[HSE06 at r2SCAN's lattice] CaF2 in Fm-3m, O–vacancy defect pair (O_F–V_F), C2v-symmetric defect, net charge 0: mean O–Ca distance (defect O to 4 Ca neighbours) = 2.237 Å